Simulation summary

Q: What does DFT (r2SCAN) give for Ba4 S3 Se1 in Pm-3m, cubic?
A: The hole effective mass (harmonic mean over directions) is 0.584 m_0.

Q: What does DFT (LDA) give for Cs₂TeO₄ (cesium tellurate) in I4/mmm, tetragonal?
A: The hole effective mass (harmonic mean over directions) is 1.637 m_0.